First-principles data

Task: estimate the r²SCAN result for a (11-20)-oriented NbWSi2C4 surface (space group P3m1, no. 156) (t_film = 6.3 Å).
Answer: work function Φ 4.3 eV

Q: What does r²SCAN give for the (001) surface of Mn2Fe (space group C2/c) (9.8 Å film)?
A: The average nearest-neighbor distance is 2.334 angstrom, the film thickness (nucleus to nucleus) is 7.700 angstrom and the shortest interatomic distance is 2.299 angstrom.

Q: What does LDA give for the Te_Cd⁰ defect (next to 2 Se and 2 Te) in ordered Cd0.8Zn0.2Se0.2Te0.8 (space group I-4m2, no. 119) (30-atom cell, chemical potentials of the pure elements) (remark: doubtful: it includes the strain energy of another functional's geometry)?
A: The formation energy E_f is 2.4 eV.

Task: estimate the PBEsol result for the Co_Te defect in alpha-tellurium dioxide (substituted fraction x = 1/8).
Answer: substitution energy E_sub 2.1 eV